With r2SCAN, we obtain for Sc30Ti6N36Cl (P1) (no spin) a theoretical bandgap energy of 0.00 eV.
With r2SCAN, we obtain for In4Li5 (P-3m1) a mass per unit volume of 4.72 g/cm³, a signed distance to the hull of all other phases (positive above) of -4 meV/atom, an E_coh of 2.32 eV/atom and an electronic density of states at the Fermi level N(EF) of 0.15 per eV per atom.
Calculations on indium at the tin position in Sn2Mg2AsP3 (C2) with the study of a defect (r2SCAN+rVV10, against HSE06's band edges) yield a defect formation energy (DFE) with EF at the center of the band gap, under defect-favoring growth conditions of 0.54 eV and an E_form (lowest-energy defect site, midgap EF, growth conditions favouring the defect) of 0.54 eV.
With r2SCAN, we obtain for the (1 1 2) surface plane of Ga4Pd7Sm3 (C2/m) a ΔE_ads of undissociated CH4 at the r²SCAN level of -0.29 eV.